Simulation summary

According to HSE06 hybrid DFT, a Pt interstitial in CuAu-ordered AlGaAs2 in P-4m2 (ordered alloy) (remark: this charge state isn't settled) has a nearest-neighbor Pt-Ga distance (charge state +1) of 2.41 angstrom.